Crystal  System  Theory  Remark  Result
tantalum substituting for titanium at the 180-degree domain wall on (100) in tetragonal BaTiO3  under SrTiO3 epitaxial constraint on a and b, charge state +1, defect at (0.5, 0.5, 0.5) in paraelectric-cell coordinates, wall area per defect 65 Å², wall advancing as a flat plane  HSE06 on r2SCAN+rVV10 geometries  not checked against measurements; uncorrected for its images' field, which can attract the wall; may not be converged with the cell's length  energy barrier for the DW to step through the point defect, easy direction of motion 0.280 eV; Ea for the wall step through the defect, harder direction 0.280 eV; overall activation energy for the domain wall to cross the defect, easier direction 0.420 eV; overall energy barrier for the domain wall to pass the defect, harder direction 0.420 eV
wurtzite AlN with B replacing Al at the 180° domain wall on (21-30)  IDB* with kinks every 2½ cells, wall stepping by motion of these kinks, -2% biaxial strain perpendicular to the polar axis, charge state 0, one defect per 81 Å² of wall area  PBEsol on r2SCAN+rVV10 geometries  not checked against measurements  energy barrier for the DW to step through the point defect, easy direction of motion 0.870 eV; Ea for the wall step through the defect, harder direction 0.875 eV; overall activation energy for the domain wall to cross the defect, easier direction 1.448 eV; overall energy barrier for the domain wall to pass the defect, harder direction 1.448 eV; domain-wall propagation barrier in the absence of the defect, at equal wall area 1.161 eV
a vacancy of O at the 180° domain wall on (010) in polar orthorhombic (Pca21) HfO2  with the tetragonal pattern reversed and the polar layers in register, which is locally Pbca, charge 0, defect at (0.25, 0.75, 0.25) of the non-polar parent's cell, 3-fold O site, one defect per 53 Å² of wall, wall moving with oxygen staying in its cation tetrahedron  HSE06 on r2SCAN+rVV10 geometries  not checked against measurements  energy barrier for the DW to step through the point defect, easy direction of motion 1.720 eV; Ea for the wall step through the defect, harder direction 1.772 eV; overall activation energy for the domain wall to cross the defect, easier direction 1.945 eV; overall energy barrier for the domain wall to pass the defect, harder direction 1.945 eV; domain-wall propagation barrier in the absence of the defect, at equal wall area 1.934 eV
wurtzite AlN with Hf replacing Al at the 180° domain wall on (10-10)  zigzag inversion domain boundary IDB*, +2% biaxial strain in the basal plane, charge state +1, one defect per 93 Å² of wall area, wall kept planar as it moves  r2SCAN on r2SCAN+rVV10 geometries  not checked against measurements; uncorrected for its images' field, which can attract the wall  energy barrier for the DW to step through the point defect, easy direction of motion 2.291 eV; Ea for the wall step through the defect, harder direction 2.323 eV; overall activation energy for the domain wall to cross the defect, easier direction 2.603 eV; overall energy barrier for the domain wall to pass the defect, harder direction 2.650 eV
wurtzite AlN with Mg replacing Al at the 180° domain wall on (21-30)  IDB*, kink density 1 per 2.5 cells, wall displacement via kink migration, charge -1, wall coverage one defect per 123 Å²  PBEsol on r2SCAN+rVV10 geometries  not checked against measurements; uncorrected for its images' field, which can attract the wall  energy barrier for the DW to step through the point defect, easy direction of motion 1.121 eV; Ea for the wall step through the defect, harder direction 1.128 eV; overall activation energy for the domain wall to cross the defect, easier direction 1.471 eV; overall energy barrier for the domain wall to pass the defect, harder direction 1.510 eV
V_O at the 180° (010) domain wall in orthorhombic Pca2_1 Hf0.5Zr0.5O2  with the tetragonal pattern kept and the polar layers in register, cations ordered in planes that alternate along c, at +1% biaxial strain across the polar axis, charge 0, defect at (0.25, 0.75, 0.25) of the non-polar parent's cell, 3-fold O site, one defect per 53 Å² of wall, wall moving with oxygen staying in its cation tetrahedron  PBEsol on r2SCAN+rVV10 geometries  not checked against measurements  energy barrier for the DW to step through the point defect, easy direction of motion 0.062 eV; Ea for the wall step through the defect, harder direction 0.091 eV; overall activation energy for the domain wall to cross the defect, easier direction 0.247 eV; overall energy barrier for the domain wall to pass the defect, harder direction 0.261 eV; domain-wall propagation barrier in the absence of the defect, at equal wall area 0.179 eV
Si in place of Ga at the 180° domain wall on (21-30) in wurtzite GaN  an IDB* with a kink every 2½ cells, whose step moves those kinks, charge +1, one defect per 87 Å² of wall  r2SCAN on r2SCAN+rVV10 geometries  not checked against measurements; uncorrected for its images' field, which can attract the wall  energy barrier for the DW to step through the point defect, easy direction of motion 1.679 eV; Ea for the wall step through the defect, harder direction 1.680 eV; overall activation energy for the domain wall to cross the defect, easier direction 1.679 eV; overall energy barrier for the domain wall to pass the defect, harder direction 1.734 eV
Zr in place of Ti at the 180° domain wall on (100) in tetragonal BaTiO3  with a and b clamped to SrTiO3, charge 0, defect at (0.5, 0.5, 0.5) of the non-polar parent's cell, one defect per 65 Å² of wall, wall moving held flat  r2SCAN+rVV10  not checked against measurements  energy barrier for the DW to step through the point defect, easy direction of motion 0.171 eV; Ea for the wall step through the defect, harder direction 0.171 eV; overall activation energy for the domain wall to cross the defect, easier direction 0.324 eV; overall energy barrier for the domain wall to pass the defect, harder direction 0.324 eV; domain-wall propagation barrier in the absence of the defect, at equal wall area 0.296 eV